{"formula": "wurtzite AlN", "sg": "P63mc", "case": "Sb on N's site, net spin 1 μB at charge +1 and 0 μB at charge 0", "xc": "HISS", "remark": "such values missed their lab check", "free-to-bound emission linewidth at 0 K (electron capture in charge state +1) [eV]": 0.54}
{"formula": "rutile GeO2", "sg": "P42/mnm", "case": "Os on Ge's site, net spin 3 μB at charge +1 and 2 μB at charge 0", "xc": "DD-r2SCAN", "remark": "the spin is unsure; such values missed their lab check", "free-to-bound emission linewidth at 0 K (electron capture in charge state +1) [eV]": 0.56, "0 K emission peak width (FWHM) for capture of a VBM hole by the 0 charge state [eV]": 0.55}
{"formula": "diamond cubic Si", "sg": "Fd-3m", "case": "Ge on Si's site next to interstitial N, net spin 0 μB at charge +1 and 1 μB at charge 0", "xc": "DD-r2SCAN", "remark": "such values missed their lab check", "0 K emission peak width (FWHM) for capture of a VBM hole by the 0 charge state [eV]": 0.12}
{"formula": "zinc-blende GaAs", "sg": "F-43m", "case": "interstitial Mo, net spin 2 μB at charge +2 and 1 μB at charge +1", "xc": "DFT-HSE06", "remark": "such values missed their lab check", "free-to-bound emission linewidth at 0 K (electron capture in charge state +2) [eV]": 0.11, "0 K emission peak width (FWHM) for capture of a VBM hole by the +1 charge state [eV]": 0.12}
{"formula": "beta-Si3N4", "sg": "P63/m", "case": "vacancy of Si next to interstitial H, net spin 1 μB at charge 0 and 0 μB at charge -1", "xc": "DD-r2SCAN", "remark": "such values missed their lab check", "free-to-bound emission linewidth at 0 K (electron capture in charge state 0) [eV]": 0.69, "0 K emission peak width (FWHM) for capture of a VBM hole by the -1 charge state [eV]": 0.63}
{"formula": "monoclinic hafnium(IV) oxide", "sg": "P21/c", "case": "N_O-Ta_Hf, 3-fold Hf-coordinated O site, mean distance 2.08 Å, total magnetic moment 1 μB for q = +3 and 0 μB for q = +2, metastable configuration for q = +2", "xc": "DFT-r2SCAN", "remark": "one charge is never the lowest (negative U); the pair isn't bound at some charges; such values missed their lab check", "free-to-bound emission linewidth at 0 K (electron capture in charge state +3) [eV]": 0.53}
{"formula": "beta-gallium sesquioxide", "case": "S_O-V_Ga, Ga site: 4-fold O coordination, mean distance 1.84 Å, O site: 3-fold Ga coordination, mean distance 1.91 Å, net moment 1 μB (q = -2) and 0 μB (q = -3)", "xc": "DD-r2SCAN", "remark": "one charge is never the lowest (negative U); the host also self-traps holes; such values missed their lab check", "0 K emission peak width (FWHM) for capture of a VBM hole by the -3 charge state [eV]": 0.51}
{"formula": "cubic diamond (carbon)", "case": "N_i, overall spin moment 0 μB when the defect charge is +1, 1 μB when it is 0", "xc": "DFT-r2SCAN", "remark": "such values missed their lab check", "free-to-bound emission linewidth at 0 K (electron capture in charge state +1) [eV]": 0.29}